## TiNbS4 in P-3m1
r2SCAN+rVV10 results
a-axis plasma frequency: 3.75 eV
plasma frequency along the b axis: 3.75 eV
intraband plasma frequency for c-axis polarisation: 0.54 eV
free-carrier plasma frequency along the direction where it is highest: 3.75 eV

## tetragonal TaOF2 in P4/mmm, tetragonal
r2SCAN+rVV10 results
a-axis plasma frequency: 2.33 eV
plasma frequency along the b axis: 2.33 eV
intraband plasma frequency for c-axis polarisation: 4.36 eV
free-carrier plasma frequency along the direction where it is highest: 4.36 eV